1. MgHfZrZn (P4mm), (110) surface, 4.4 Å film: r²SCAN work function Φ 3.65 eV
2. Ir₃Co₄ (R-3m), (11-20) surface, t_film = 3.9 Å: LDA work function Φ 4.45 eV
3. VRuGa (I4mm), (100) surface, 10.5 Å film: SG4 work function Φ 4.11 eV
4. Ir2Co (I4/mmm), (001) surface, 10.9 Å film: r²SCAN work function Φ 5.26 eV
5. Pd3Au2AgSn6 (C2/m), (100) surface, 19.8 Å film: GGA-PBEsol work function Φ 4.39 eV
6. SrZn₂InGa (I4mm), (100) surface, t_film = 6.6 Å: r²SCAN work function Φ 3.65 eV
7. TaSn₃S₆Se₂ (Pm), 2D form, 1L: r2SCAN+D3(BJ) (remark: doubtful) work function Φ 5.43 eV
8. CaNiCN (P4/nmm), (100) surface, 10.3 Å film: HSE work function Φ 2.85 eV
9. Hf₂Zn (I4/mmm), (100) surface, t_film = 11.2 Å: HSE work function Φ 3.57 eV
10. TiW₂Mn (F-43m), (110) surface, t_film = 4.3 Å: optB86b-vdW work function Φ 4.58 eV
11. RhAl4Ge (I41/amd), (110) surface, 4.2 Å film: GGA-PBEsol work function Φ 4.62 eV
12. RuCu (P-6m2), (11-20) surface, t_film = 6.5 Å: r²SCAN work function Φ 4.58 eV
13. Ni2CuAl5 (R3m), (11-20) surface, 6.9 Å film: r²SCAN work function Φ 4.32 eV
14. Ni₃Si₄ (C2/m), (010) surface, t_film = 9.0 Å: MS1 work function Φ 4.91 eV
15. IrCo₂Al₄ (R-3m), (0001) surface, t_film = 12.9 Å: vdW-DF work function Φ 4.39 eV
16. MnCu₂Zn₆ (C2/m), (010) surface, t_film = 3.8 Å: vdW-DF-cx (remark: not the ground state) work function Φ 3.85 eV
17. TaMo₇ (R-3m), (10-10) surface, t_film = 3.9 Å: GGA-PBEsol work function Φ 4.20 eV
18. Mg₈ScPt₆ (R-3), (0001) surface, t_film = 10.8 Å: HSE work function Φ 3.33 eV
19. CoPtNi₂ (I4/mmm), (100) surface, t_film = 7.2 Å: r²SCAN work function Φ 4.85 eV
20. Ti₂ZrMoSe₈, sulfur-on-selenium substitution (next to 1 Mo and 2 Ti) in a sheet, 1 out of 16: optPBE-vdW work function Φ 5.50 eV
21. CdSnAsSb (R3m), (11-20) surface, t_film = 6.7 Å: r²SCAN work function Φ 4.99 eV
22. Zr₄Sn₂CN (P-3m1), (11-20) surface, t_film = 6.6 Å: r2SCAN+rVV10+SOC work function Φ 3.56 eV
23. Ca₃Au₄Ge₂ (C2/m), (001) surface, t_film = 15.9 Å: r2SCAN+SOC work function Φ 3.65 eV
24. Sr₂ZnAl₃ (Cm), (010) surface, t_film = 11.7 Å: vdW-DF-cx work function Φ 3.38 eV